Simulation summary

Crystal  Symmetry  Case  Method  Theoretical band gap Eg [eV]  observed
KAlF4  P4/mbm  -  HSE06@PBE  9.46  -
Au2CuAl4  C2/m  1 GPa  mBEEF  0.00  -
Pt2Si3  P6_3/mmc  4 GPa  DFT-LDA  0.00  -
CsCl-type SrO  -  20 GPa  HSE06 hybrid DFT  4.24  SrO (Fm-3m) at ambient pressure: band gap 5.8 eV